Calculated properties

C$_{14}$H$_{8}$BrFe$_{2}$NO$_{6}$S$_{2}$ (P$\bar{1}$) by r2SCAN+rVV10 → electrons per atom (filled shells, N 2p) 3.2, band centre from the valence band top (filled shells, N 2p) -5.33 eV, electrons per atom (filled shells, H 1s) 0.7, band centre from the valence band top (filled shells, H 1s) -6.56 eV, electrons per atom (filled shells, Fe 3d) 6.9, band centre from the valence band top (filled shells, Fe 3d) -2.55 eV
PuRhIrGe2 (I-4m2) by r²SCAN → electrons per atom (filled shells, Ir 5d) 8.0, band centre from the Fermi level (filled shells, Ir 5d) -3.34 eV, electrons per atom (filled shells, Ge 4s) 1.2, band centre from the Fermi level (filled shells, Ge 4s) -9.73 eV, electrons per atom (filled shells, Ge 4p) 2.7, band centre from the Fermi level (filled shells, Ge 4p) -4.08 eV
ScTi$_{2}$Se$_{4}$ (C2/m) by r²SCAN → electrons per atom (filled shells, Sc 3d) 1.7, electrons per atom (filled shells, Ti 3d) 2.8, band centre from the Fermi level (filled shells, Ti 3d) -2.47 eV, electrons per atom (filled shells, Se 4p) 4.7, band centre from the Fermi level (filled shells, Se 4p) -4.02 eV
La3Au2Zn2Ge4 (Immm) by r²SCAN → electrons per atom (filled shells, Zn 3d) 9.9, band centre from the Fermi level (filled shells, Zn 3d) -7.94 eV, electrons per atom (filled shells, Ge 4s) 1.4, band centre from the Fermi level (filled shells, Ge 4s) -9.06 eV, electrons per atom (filled shells, Ge 4p) 3.3, band centre from the Fermi level (filled shells, Ge 4p) -3.09 eV
Hf$_{4}$CoNiAs$_{2}$ (Pm) by r²SCAN → electrons per atom (filled shells, As 4s) 1.5, band centre from the Fermi level (filled shells, As 4s) -12.35 eV, electrons per atom (filled shells, As 4p) 3.8, band centre from the Fermi level (filled shells, As 4p) -4.46 eV
ordered LaSe$_{0.75}$S$_{0.25}$ (Cmmm) by r2SCAN+rVV10 → electrons per atom (filled shells, La 5d) 2.1, electrons per atom (filled shells, La 4f) 0.2, band centre from the Fermi level (filled shells, La 4f) -2.32 eV, electrons per atom (filled shells, Se 4p) 4.4, band centre from the Fermi level (filled shells, Se 4p) -4.40 eV, electrons per atom (filled shells, S 3p) 4.4
CoPt$_{3}$O$_{8}$ (R$\bar{3}$m) by r2SCAN+rVV10 → electrons per atom (filled shells, Co 3d) 7.0, band centre from the valence band top (filled shells, Co 3d) -2.51 eV, electrons per atom (filled shells, Pt 5d) 7.6, band centre from the valence band top (filled shells, Pt 5d) -3.69 eV, electrons per atom (filled shells, O 2p) 4.8, band centre from the valence band top (filled shells, O 2p) -4.01 eV
Co$_{2}$PdSe$_{4}$ (Fd$\bar{3}$m) by r²SCAN → electrons per atom (filled shells, Co 3d) 7.8, band centre from the Fermi level (filled shells, Co 3d) -1.73 eV, electrons per atom (filled shells, Pd 4d) 9.1, band centre from the Fermi level (filled shells, Pd 4d) -2.88 eV, electrons per atom (filled shells, Se 4p) 4.4, band centre from the Fermi level (filled shells, Se 4p) -3.97 eV